First-principles data

- stannite SnCdCu2Se4 in I-42m, neutral selenium antisite on the copper site, 32-atom supercell, referenced to the pure elements: vdW-DF-cx (remark: doubtful: it includes the strain energy of another functional's geometry) defect formation enthalpy ΔH_f 1.29 eV
- lautite (CuAsS), neutral copper antisite on the sulfur site, 24-atom supercell, referenced to the pure elements: PBEsol defect formation enthalpy ΔH_f 2.72 eV